First-principles data

Compound & Case & Method & Remark & Electric quadrupole coupling constant C_Q of the O-17 nucleus [MHz] \\
\hline
amorphous InGaZnO4 of low density (5.53 g/cm³) & O atom (bonded to 1 Ga and 3 Zn at 1.92 to 2.08 Å), defect-free, quenched sample 6 & LAK on r2SCAN geometries & such values missed their lab check; a learned potential made the glass & -1.78 \\